Calculated properties

monoclinic SnLiBr3 (P21/m), (0 1 0)-oriented surface, slab thickness = 6.5 Å; optB88-vdW; computed minimum vertical band gap 2.193 eV
Ga2S3 (Cmc21), sheet, 2 layers; mBEEF; computed minimum vertical band gap 2.425 eV [lab value: bulk Ga2S3 (α, monoclinic, Cc): optical gap 3.44 eV]
cubic HgBaKSb (F-43m), (1 1 0)-oriented surface, slab thickness = 11.6 Å; N12-SX; computed minimum vertical band gap 1.367 eV
ZnSiO3 (R3m); PBEsol+D3(BJ); computed minimum vertical band gap 2.670 eV
orthorhombic MoYN3 (Pmc21), (0 1 0)-oriented surface, slab thickness = 11.8 Å; DFT (LDA); computed minimum vertical band gap 1.527 eV
RbMgAgTe2 (I-4m2); DFT-r2SCAN; computed minimum vertical band gap 2.075 eV
AgSnCl3 (R-3), (0001) surface, 12.0 Å film; DFT-PBEsol; computed minimum vertical band gap 2.709 eV
trigonal ordered In0.5Ga0.5Se0.5Te0.5 (P3m1), two-dimensional (2D) nanosheet, 1L; rVV10; computed minimum vertical band gap 0.371 eV